{"formula": "Ge8S3Se4Te", "sg": "No. 6", "case": "neutral selenium-site vacancy (site 4 of 4), 32-atom cell, from the pure elements", "xc": "LDA", "remark": "doubtful: it includes the strain energy of another functional's geometry", "formation energy [eV]": 2.4}